Simulation summary

[LAK on r²SCAN geometries] low-density amorphous structure of InGaZnO4 at 4.75 grams per cubic centimetre, O atom (neighbours Zn at 1.86 Å (which has 3 O), Zn at 1.95 Å (4 O), In at 2.05 Å (5 O); 2.68 Å from the defect) at interstitial H (charge 0; as H on metal; nearest metals Zn at 1.6 Å, In at 2.1 Å, Zn at 3.2 Å, In at 3.5 Å and Ga at 3.6 Å) (remark: a learned potential made the glass; the structure isn't a minimum in HSE06; this form is never the stable one in HSE06): s-projected atomic spin population (PAW sphere) = 0.004 electrons, p component of the local spin magnetization in the PAW sphere = 0.135 electrons
[PBEsol ΔSCF on r²SCAN+rVV10 geometries] clean Ru(0001), N atom (in H3N2; bonded to 2 H and N, and to Ru of the surface) of the adsorbed product of the step N2H4 → NHNH2* + H* (N2H4 dissociates at a bond to H), surface coverage 0.99 nm⁻² (remark: the product may have lower forms): Fermi-referenced N 1s XPS binding energy calibrated to a single measured peak = 400.51 eV
[HSE06-D3(BJ)//r²SCAN+rVV10] CoCl2(10-14), reaction Co(CH3)* + Cl* → Co vacancy + CoCl(CH3)(g) at a top Co atom (originally bonded to 5 Cl), 1.49 nm² surface cell (remark: not checked against measurements; another spin state is close in energy): energy change on desorption of the etch product = 2.39 eV
[optB88-vdW//r²SCAN+rVV10] bare TiN(100), reaction [C4H9S]* + Mo(MeCp)(CO)2(NO) → [C4H9S]Mo(MeCp)(CO)(NO)* + CO (Mo(MeCp)(CO)2(NO) = dicarbonyl(methylcyclopentadienyl)(nitrosyl)molybdenum) at a full inhibitor layer of butanethiol (bound by BuSH → C4H9S* + ½ H2; 5.6 per nm²), less one molecule per cell,, 1.78 nm² cell (remark: not checked against measurements; other bonds change too; the reference layer relaxed to a lower form): ΔEr for forming the adsorbed products from the non-interacting reactants = 0.58 eV, ΔE_rxn (separated reactants → separated products) = 0.76 eV
[GGA-PBEsol] Fe in Im-3m, under (110)[1-11] shear, all other stress components relaxed: total magnetic moment per 1-atom cell at 17.5% shear strain = 2.18 Bohr magnetons, total magnetic moment per 1-atom cell at 21% shear strain = 2.2 Bohr magnetons
[r²SCAN (VASP)] Ge in P63/mmc, substitutional C on the Ge site at the I3 (T2) (0001) stacking fault, charge q = 0, vs. the same site in the bulk crystal (remark: not checked against measurements): relative energy of the site with local hexagonal stacking at a distance of 1.2 Å from the middle of the fault = 0.002 eV, site energy at 2.1 Å from the fault center (cubic stacking) = -0.040 eV, site energy at 4.5 Å from the fault center (cubic stacking) = -0.044 eV, relative energy of the site with local hexagonal stacking at a distance of 5.3 Å from the middle of the fault = 0.009 eV, relative energy of the site with local hexagonal stacking at a distance of 11.1 Å from the middle of the fault = 0.002 eV
[r²SCAN+rVV10] Zn-Nb co-doped wurtzite GaN with 4.17% Zn and 2.08% Nb on the cation sites, 0 GPa, one Ga45Zn2NbN48 quasirandom supercell, lowest of the unconstrained ferroelectric switching paths found, 48 formula units (remark: not checked against measurements): transition-state energy for polarization switching, relative to the initial polar state = 116.6 meV per formula unit
[ωB97X-D3(BJ)] gaseous RuO2Br⁺, triplet, cation of: bromodioxoruthenium (remark: a ground state's spin is unsure): zero-point vibrational energy (ZPVE) = 0.185 eV
[r²SCAN ΔSCF on r²SCAN+rVV10 geometries] Si(100)-(2×1), with one H on each dimer atom, O atom (in Cl2HMoO; bonded to Mo) of reacted MoO2Cl2 (split into Cl2HMoO (with H from the slab, on Si) and O (on Si)), coverage 0.85 per nm² (remark: not checked against measurements; other products may be lower; less sure, as electrons probably drifted into a level that the hole pulls down): O 1s core-electron binding energy shift (ΔCEBE) relative to O bound to Mo in an isolated MoO2Cl2 molecule = -2.56 eV, final-state contribution to the O 1s core-level shift relative to O bonded to Mo in gas-phase MoO2Cl2 = -2.51 eV
[B2GP-PLYP-D3(BJ)//ωB97X-D3(BJ)] gas-phase dissociation SnCl2(OMe2) → SnCl(OMe2) + Cl (remark: not checked against measurements): ΔE_diss(0 K) = 4.10 eV
[HSE] cubic Y2O3 in Ia-3, interstitial O, charge +1, spin 1/2, about C1 symmetry, nucleus: Y with 7 O at 2.18 to 2.33 Å, 2.31 Å from the atom with the most spin (remark: the isotropic part lacks core polarization): A_iso(⁸⁹Y) = 2.30 MHz, ⁸⁹Y dipolar hyperfine coupling constant T (A∥ = A_iso + 2T) = 0.10 MHz
[ωB97M-V without VV10//ωB97X-D3(BJ)] gaseous SiH2Br2, name: dibromosilane: μ = 1.07 D, mean static electronic polarizability ⟨α⟩ = 10.3 Å^3
[RPBE] Si dangling bond back-bonded to one Ge, one O and one Si near the interface of HfO2/SiO2 on Si0.5Ge0.5(001) pseudomorphically strained to Si, 0.7 Å into the Si0.5Ge0.5 from interface 1, the upper (001) face of Si0.5Ge0.5 against SiO2, total charge 0, reaction: Si• + H2 → Si-H + H (remark: one path at one site in one model; the released atom ends up bonded, not free; the same calculation in HSE06 missed its lab check): EIS relative to neutral DB + H2(g) = 0.37 eV, apparent reaction barrier measured from the isolated neutral dangling bond and gaseous H2 = 1.18 eV, total-energy change from separated reactants to separated products = 1.27 eV
[r²SCAN+rVV10] Mn-doped orthorhombic Pbcn HfO2 with 6.25% of cation sites doped and charge-compensating O vacancies on 3.12% of O sites, zero pressure, one Hf30Mn2O62 SQS: effective coordination number of Mn = 4.8, mean interatomic distance from Mn to its bonded neighbors = 2.103 angstrom, effective coordination number of Hf = 5.7, mean interatomic distance from Hf to its bonded neighbors = 2.075 angstrom, effective coordination number of O = 2.9, mean interatomic distance from O to its bonded neighbors = 2.078 angstrom
[scalar-relativistic r²SCAN] isolated neutral Rh–Ag atom pair, μ < 0 if Ag is δ−, lowest-energy electronic solution found: dipole moment with the atoms 2.4 Å apart = -0.31 D
[r²SCAN+rVV10] ZrO2 + 6.25 at.% Al (cation basis), orthorhombic Pbca, antipolar, with 1.56% of O sites empty to balance the dopant charge, lattice-matched to the polar phase's (001) plane under -3% biaxial strain, own minimum-energy orientation, cation disorder from a single Zr30Al2O63 SQS: mean Bader charge on Al atoms = 2.59 e, mean Bader charge on Zr atoms = 2.68 e, mean Bader charge on O atoms = -1.36 e
[HSE06 ΔSCF on r²SCAN+rVV10 geometries] α-cristobalite SiO2(101) with 2.4 OSiMe3 and 2.4 OH per nm², surface Si atom (bonded to O and 2 C, and to F of the adsorbate; 1.4 Å below the adsorbate-free surface's top heavy atom) beside reacted SiF4 (split into CH3F3Si (with CH3 from the slab, with no bond to the surface) and F (on Si)), coverage 0.61 per nm² (remark: its lab check passed, but had no case like this; one of several forms of this termination; other products may be lower): Si 2p3/2 BE (vs. E_vac of the adsorbate-free surface, one-point calibration to experiment) = 107.36 eV, EB(Si 2p3/2) − EB(substrate Si 2p3/2) = -0.51 eV
[r²SCAN] amorphous ternary oxide containing indium and zinc in a mole ratio of 1 to 3, In atom (bonded to 5 O; to 6 O without the defect; 2.31 Å from the defect) at an O vacancy (charge +2; the missing O was bonded to 2 In and 1 Zn; nearest metals In at 2.3 Å, Zn at 2.3 Å, In at 2.7 Å, Zn at 2.8 Å and Zn at 2.9 Å) (remark: not checked against measurements; a learned potential made the glass; without the cell's charged background, about 0.2 eV higher per unit of positive charge; with the core hole its sign may differ): initial-state indium 1s core-electron binding energy minus its mean value in the film without defects = 0.42 eV, change in the atom's initial-state In 1s binding energy on introducing the defect = 0.57 eV
[rev-vdW-DF2] reaction dmap* + N2H4* → Hdmap* + NH2NH* on Ni(111), Hdmap: 1-dimethylamino-2-propanol, dmap: 1-dimethylamino-2-propoxide (remark: not checked against measurements): ΔEr (each adsorbed species calculated separately) = 0.33 eV
[r²SCAN+rVV10] pristine RuAl (110) facet, surface Al atom (bonded to 6 Ru and 3 Al, and to O of the adsorbate; level with the adsorbate-free surface's top heavy atom; one of 2 alike) beside reacted SiMe3(OMe) (split into C3H9OSi (on Al and Ru) and CH3 (on Al and Ru)), surface coverage 1.00 nm⁻² (remark: other products may be lower): shortest Al–Ru bond length = 2.55 angstrom, longest Al–Ru bond = 2.65 angstrom, shortest Al-Al bond distance = 2.91 angstrom, maximum Al–Al bond length = 3.01 angstrom, bond length between surface Al and adsorbate O = 1.96 angstrom
[RPBE//r²SCAN+rVV10] bare α-MoO3(010), ligand transfer O* + SOCl2 → O-SOCl* + Cl*, which hands Cl to a top Mo atom (originally bonded to 6 O), 1.29 nm² cell (remark: not checked against measurements; the slab may be too thin): pre-reaction adsorption energy, negative for a bound state = 0.24 eV, E(product) − E(separated reactants) = 2.49 eV
[HISS] defect complex of an oxygen vacancy and an added nitrogen atom near the a-Al2O3/a-In3GaZn2O8 heterointerface, at a depth of 6.7 Å in amorphous In3GaZn2O8 from interface 2 (remark: one site in one model; the glass itself may hold the carrier; includes a wider rearrangement of the stack; the same calculation in HSE06 missed its lab check): defect level (+1/-1) above EV of a-In3GaZn2O8 = 2.49 eV
[PBEsol + dilute-defect thermodynamics with r²SCAN vibrations] Zr4Al3 in P6/mmm, native Al interstitial, near-⟨112⟩ Al-Al split interstitial on the Al site (remark: not checked against measurements): base-10 logarithm of the equilibrium number of defects per lattice site at 400 °C in the stoichiometric compound = -28.8, base-10 logarithm of the equilibrium number of defects per lattice site at 400 °C in off-stoichiometric material with 0.2 at.% excess aluminum = -24.9, base-10 logarithm of the equilibrium number of defects per lattice site at 400 °C in off-stoichiometric material with 0.2 at.% excess zirconium = -32.8
[a mean-field microkinetic model on rev-vdW-DF2 (worse than guessing on published processes)] thermal ALD of CoSi on Co/Si-terminated CoSi(100) from Co(tmeda)Cl2, then Si3H8, doses: 10 Pa for 2 s then 100 Pa for 10 s, with 5 s purges, tmeda: tetramethylethylenediamine (remark: this model missed its lab check; growth from the precursor alone may be false; the precursor already loosens a ligand as it lands; the model has no sink for the precursor's carbon, so any that stays limits growth; some by-products' volatility is assumed; self-limited growth, off the film's composition, with solid C favoured; the amount may depend on the film's assumed reach): net Co atom uptake per ALD cycle at 300 °C = 15 atoms/nm², net Si atom uptake per ALD cycle at 300 °C = 31 atoms/nm²